Calculated properties

ωB97M-V//r²SCAN+rVV10 run on TaCl5 on free-standing single-layer h-BN, coverage 0.74 per nm², intact (remark: not checked against measurements) finished: E_ads (negative for stable adsorption) = -0.57 eV
HSE06-D3//r²SCAN+rVV10 run on SiHMe3 adsorbed on amorphous HfO2 with 6.7 OH per nm², coverage 0.84 per nm², intact (remark: not checked against measurements; one small patch, and a learned potential made the glass) finished: E_ads (negative for stable adsorption) = -0.91 eV
RPBE//rev-vdW-DF2 run on CH3OH adsorbed on the Si-terminated (112) surface of tetragonal MoSi2 (remark: the same calculation in rev-vdW-DF2 missed its lab check) finished: adsorption energy (negative values indicate binding) = -0.20 eV, formation energy relative to CH4(g), H2O(g) and H2(g) = 1.09 eV
r²SCAN+rVV10 run on HNEtMe adsorbed on bare Co(0001), coverage 1.19 per nm², intact (remark: this method missed its lab check) finished: E_ads (negative for stable adsorption) = -1.25 eV
rev-vdW-DF2 run on MoBr3* on I-precovered Mo(110), 5.3 I nm⁻², 1.12 nm² cell (remark: this method missed its lab check on clean surfaces; the layer rearranges into a higher form than its reference, and a lower one may exist) finished: adsorption energy (negative values indicate binding) = -3.99 eV
optB88-vdW//rev-vdW-DF2 run on surface-bound AlBr2Cl on aluminum-terminated Al3Ta(110) (remark: the same calculation in rev-vdW-DF2 missed its lab check) finished: adsorption energy (negative values indicate binding) = -2.37 eV, formation energy referenced to solid Al and gas-phase HBr, HCl and H2 = -5.64 eV
RPBE//rev-vdW-DF2 run on atomic I adsorbed on Ru/Si-terminated CsCl-type RuSi(110) (remark: the same calculation in rev-vdW-DF2 missed its lab check) finished: adsorption energy (negative values indicate binding) = -2.12 eV, formation energy relative to HI(g) and H2(g) = -1.08 eV
optB88-vdW//rev-vdW-DF2 run on POF3 adsorbed on Rh(111) (remark: the same calculation in rev-vdW-DF2 missed its lab check; some starts fell apart, so it may be short-lived) finished: adsorption energy (negative values indicate binding) = -0.52 eV, energy of formation from H2O(g), PH3(g), HF(g) and H2(g) = -2.43 eV
vdW-DF2 run on Hf(OiPr)4 adsorbed on bare Ru(0001), coverage 0.63 per nm², intact (remark: the same calculation in r2SCAN+rVV10 missed its lab check; counts from the monomer, though the vapour can be largely dimers) finished: E_ads (negative for stable adsorption) = -1.61 eV
rev-vdW-DF2//r²SCAN+rVV10 run on MeNH2 adsorbed on β-Si3N4(0001) with 6.0 NH2 and 6.0 NH per nm², coverage 0.67 per nm², intact (remark: not checked against measurements) finished: E_ads (negative for stable adsorption) = -0.29 eV
r²SCAN+rVV10//rev-vdW-DF2 run on CH2NH on the (110) surface of tungsten (remark: the same calculation in rev-vdW-DF2 missed its lab check) finished: adsorption energy (negative values indicate binding) = -3.18 eV, formation energy relative to CH4(g), NH3(g) and H2(g) = -0.49 eV
ωB97M-V//r²SCAN+rVV10 run on InCl3 adsorbed on bare Ge(100), with buckled dimers (p(2×2)), coverage 0.78 per nm², intact (remark: the same calculation in r2SCAN+rVV10 missed its lab check; partly dissociated, with a bond stretched by over 18%; counts from the monomer, though the vapour can be largely dimers; at best metastable, as a reacted form is lower in r2SCAN+rVV10) finished: E_ads (negative for stable adsorption) = -2.83 eV
RPA@PBEsol//r²SCAN+rVV10 run on NH3 adsorbed on fluorinated bixbyite Y2O3(111) with 3.1 bridging F per nm², coverage 0.52 per nm², intact (remark: not checked against measurements) finished: E_ads (negative for stable adsorption) = -0.97 eV
HSE06-D3//r²SCAN+rVV10 run on TiI4 adsorbed on hydroxylated anatase TiO2(001), with 4.7 terminal OH per nm², coverage 0.78 per nm², intact (remark: not checked against measurements; the real surface's reconstruction is left out) finished: E_ads (negative for stable adsorption) = -1.35 eV
r²SCAN+rVV10 run on GeH4 adsorption on TiN(111) carrying a complete O overlayer in the positions of the next N plane, coverage 1.08 per nm², intact (remark: not checked against measurements; an idealized termination) finished: E_ads (negative for stable adsorption) = -0.22 eV
rev-vdW-DF2//r²SCAN+rVV10 run on benzotriazole adsorbed on a free monolayer of MoS2, coverage 0.72 per nm², intact (remark: not checked against measurements) finished: E_ads (negative for stable adsorption) = -0.60 eV
rev-vdW-DF2//r²SCAN+rVV10 run on SiH3(NEt2) adsorbed on hydroxylated α-Al2O3(0001), with 15.3 bridging OH per nm², coverage 0.73 per nm², intact (remark: not checked against measurements) finished: E_ads (negative for stable adsorption) = -0.66 eV
RPBE//rev-vdW-DF2 run on surface-bound Al(CH3)3 on aluminum-terminated RuAl(100) (remark: the same calculation in rev-vdW-DF2 missed its lab check) finished: adsorption energy (negative values indicate binding) = -0.55 eV, formation energy referenced to solid Al and gas-phase CH4 and H2 = 1.56 eV
RPBE-D3//r²SCAN+rVV10 run on SrO-terminated tetragonal SrTiO3(001), hydroxylated with 3.3 two-Sr-bridging OH and 3.3 lattice OH per nm², with SiH4 adsorbed, coverage 0.83 per nm², intact (remark: not checked against measurements; the real surface's reconstruction is left out; the surface is metastable, as it has a lower form) finished: E_ads (negative for stable adsorption) = -0.79 eV
RPBE//rev-vdW-DF2 run on Mo(PF3)6* on the Mo/N-terminated β-Mo2N(001) surface (remark: the same calculation in rev-vdW-DF2 missed its lab check) finished: adsorption energy (negative values indicate binding) = 0.47 eV, formation energy referenced to solid Mo and gas-phase HF, PH3 and H2 = -7.46 eV
r²SCAN+rVV10 run on clean GaAs(110) with adsorbed CH4, coverage 0.74 per nm², intact (remark: this method missed its lab check) finished: E_ads (negative for stable adsorption) = -0.19 eV
HSE06-D3//r²SCAN+rVV10 run on SiCl2 adsorbed on the α-cristobalite SiO2 (101) surface (4.9 single silanols nm⁻²), coverage 0.61 per nm², intact (remark: the same calculation in r2SCAN+rVV10 missed its lab check; at best metastable, as a reacted form is lower in r2SCAN+rVV10) finished: E_ads (negative for stable adsorption) = -0.93 eV
RPBE-D3//r²SCAN+rVV10 run on thiophene adsorbed on diamond(100)-(2×1), with one H on each dimer atom, coverage 0.99 per nm², intact (remark: not checked against measurements) finished: E_ads (negative for stable adsorption) = -0.35 eV
rev-vdW-DF2//r²SCAN+rVV10 run on MoOCl4 adsorbed on bare Si(100), with buckled dimers (p(2×2)), coverage 0.85 per nm², intact (remark: the same calculation in r2SCAN+rVV10 missed its lab check; partly dissociated, with a bond stretched by over 18%; at best metastable, as a reacted form is lower in r2SCAN+rVV10) finished: E_ads (negative for stable adsorption) = -3.39 eV